Simulation summary

WC gives Al$_2$AuCu$_9$ [P$\bar{3}$m1] (remark: doubtful: it includes the strain energy of another functional's geometry) a ΔE$_f$ of -0.12 eV/atom.